Calculated properties

crystal; theory; shortest interfacial C–Rh bond, adsorbate C to surface Rh [Å]; shortest interfacial O–Rh bond, adsorbate O to surface Rh [Å]; longest C-C bond length in the adsorbate [Å]; intramolecular C–O bond length of the adsorbed species [Å]
CH₃C(O)CHCHCHCH adsorbed on the Rh(111) surface; rev-vdW-DF2; 2.04; 2.19; 1.51; 1.35